Computed values

Q: What does HSE06+BSE give for the (001) face of Ge3Si2 [I41/amd, no. 141] (hydrogen-terminated film, 7.0 Å thick)?
A: The lowest direct exciton binding energy is 0.558 eV and the spectral position of the lowest-energy bright exciton is 2.147 eV.